Simulation summary

crystal  case  theory  remark  ΔE relative to 0.75 TiO₂ (rutile) + 0.25 GeO₂ (rutile) [meV per formula unit]
(100)-oriented TiO₂/GeO₂ superlattice in the rutile structure  alternating 3 and 1 cation planes, zero stress  DFT (LDA)  not checked against measurements  4.1
a (110) superlattice of rutile TiO2 and GeO2  3 and 1 cation planes in turn, stress-free  r²SCAN+rVV10  not checked against measurements  27.0